Simulation summary

Formula  Symmetry  Functional  Result
K2HgZnF6  Fm-3m  r2SCAN  average partial charge on potassium by Bader partitioning 0.91 e; average partial charge on mercury by Bader partitioning 1.31 e; average partial charge on zinc by Bader partitioning 1.53 e; average partial charge on fluorine by Bader partitioning -0.78 e
cubic Cu₁₃Fe₂Ge₂S₁₆  P4̄3m  r2SCAN  average partial charge on copper by Bader partitioning 0.60 e; average partial charge on iron by Bader partitioning 1.16 e; average partial charge on germanium by Bader partitioning 1.34 e; average partial charge on sulfur by Bader partitioning -0.80 e
monoclinic La₅Ag₂Au₅  C2/m  r2SCAN  average partial charge on lanthanum by Bader partitioning 1.53 e; average partial charge on silver by Bader partitioning -0.60 e; average partial charge on gold by Bader partitioning -1.29 e
Ag15In4Al  P4/mmm  r2SCAN  average partial charge on silver by Bader partitioning -0.18 e; average partial charge on indium by Bader partitioning 0.44 e; average partial charge on aluminum by Bader partitioning 1.00 e
tetragonal CaNiCuSi₂  I4̄m2  r2SCAN  average partial charge on calcium by Bader partitioning 1.38 e; average partial charge on nickel by Bader partitioning -0.49 e; average partial charge on copper by Bader partitioning -0.34 e; average partial charge on silicon by Bader partitioning -0.28 e
FeCoIrGa  F-43m  r2SCAN  average partial charge on iron by Bader partitioning 0.65 e; average partial charge on cobalt by Bader partitioning 0.08 e; average partial charge on iridium by Bader partitioning -1.29 e; average partial charge on gallium by Bader partitioning 0.56 e
monoclinic Rb₂ScSi₄O₁₀F  P2₁/m  r2SCAN  average partial charge on rubidium by Bader partitioning 0.89 e; average partial charge on scandium by Bader partitioning 2.23 e; average partial charge on silicon by Bader partitioning 3.34 e; average partial charge on oxygen by Bader partitioning -1.65 e; average partial charge on fluorine by Bader partitioning -0.81 e
Fr2ICl  R-3m  r2SCAN+rVV10  average partial charge on francium by Bader partitioning 0.84 e; average partial charge on iodine by Bader partitioning -0.81 e; average partial charge on chlorine by Bader partitioning -0.87 e
trigonal NaCaCeCl₆  P3̄1c  r2SCAN+U  average partial charge on sodium by Bader partitioning 0.90 e; average partial charge on calcium by Bader partitioning 1.60 e; average partial charge on cerium by Bader partitioning 2.10 e; average partial charge on chlorine by Bader partitioning -0.77 e
monoclinic Au₄GaBi₅  C2/m  r2SCAN+rVV10  average partial charge on gold by Bader partitioning -0.65 e; average partial charge on gallium by Bader partitioning 0.66 e; average partial charge on bismuth by Bader partitioning 0.39 e
orthorhombic Hf₃B₃C  Cmcm  r2SCAN  average partial charge on hafnium by Bader partitioning 1.75 e; average partial charge on boron by Bader partitioning -1.02 e; average partial charge on carbon by Bader partitioning -2.20 e
trigonal Mg₂Rh₃Ga  P3̄m1  r2SCAN  average partial charge on magnesium by Bader partitioning 1.60 e; average partial charge on rhodium by Bader partitioning -1.21 e; average partial charge on gallium by Bader partitioning 0.43 e
rhombohedral LaRhIr₂Ga₄  R3̄m  r2SCAN  average partial charge on lanthanum by Bader partitioning 1.51 e; average partial charge on rhodium by Bader partitioning -0.51 e; average partial charge on iridium by Bader partitioning -1.28 e; average partial charge on gallium by Bader partitioning 0.39 e
triclinic Na₂InVBr₆  P1  r2SCAN+U+rVV10  average partial charge on sodium by Bader partitioning 0.87 e; average partial charge on indium by Bader partitioning 0.78 e; average partial charge on vanadium by Bader partitioning 1.63 e; average partial charge on bromine by Bader partitioning -0.69 e
Ag5ZnAl6  C2/m  r2SCAN  average partial charge on silver by Bader partitioning -0.82 e; average partial charge on zinc by Bader partitioning -0.38 e; average partial charge on aluminum by Bader partitioning 0.75 e
Ba2YBiO6  R-3  r2SCAN  average partial charge on barium by Bader partitioning 1.59 e; average partial charge on yttrium by Bader partitioning 2.21 e; average partial charge on bismuth by Bader partitioning 2.61 e; average partial charge on oxygen by Bader partitioning -1.33 e
monoclinic Cr₂Rh₈Zn  C2/m  r2SCAN  average partial charge on chromium by Bader partitioning 0.93 e; average partial charge on rhodium by Bader partitioning -0.29 e; average partial charge on zinc by Bader partitioning 0.48 e
monoclinic Rb₃Ce₂MgSe₆  C2/m  r2SCAN+rVV10  average partial charge on rubidium by Bader partitioning 0.78 e; average partial charge on cerium by Bader partitioning 1.87 e; average partial charge on magnesium by Bader partitioning 1.69 e; average partial charge on selenium by Bader partitioning -1.30 e
rhombohedral MgHfO₃ (magnesium hafnate)  R3c  r2SCAN  average partial charge on magnesium by Bader partitioning 1.76 e; average partial charge on hafnium by Bader partitioning 2.71 e; average partial charge on oxygen by Bader partitioning -1.49 e
triclinic C₂₉H₃₅NO₆  P1  r2SCAN+rVV10  average partial charge on carbon by Bader partitioning 0.24 e; average partial charge on hydrogen by Bader partitioning 0.04 e; average partial charge on oxygen by Bader partitioning -1.19 e; average partial charge on nitrogen by Bader partitioning -1.20 e
orthorhombic Rb₅As₂Br₂  Cmce  r2SCAN+rVV10  average partial charge on rubidium by Bader partitioning 0.77 e; average partial charge on arsenic by Bader partitioning -1.08 e; average partial charge on bromine by Bader partitioning -0.85 e
tetragonal Sc₃Au₅  P4/mmm  r2SCAN  average partial charge on scandium by Bader partitioning 1.69 e; average partial charge on gold by Bader partitioning -1.01 e
C16H28N10NiO10  P-1  r2SCAN+rVV10  average partial charge on nickel by Bader partitioning 1.36 e; average partial charge on carbon by Bader partitioning 0.65 e; average partial charge on oxygen by Bader partitioning -1.27 e; average partial charge on nitrogen by Bader partitioning -0.86 e; average partial charge on hydrogen by Bader partitioning 0.34 e
Li2SrPbI6  R3  r2SCAN+rVV10  average partial charge on lithium by Bader partitioning 0.91 e; average partial charge on strontium by Bader partitioning 1.55 e; average partial charge on lead by Bader partitioning 1.04 e; average partial charge on iodine by Bader partitioning -0.74 e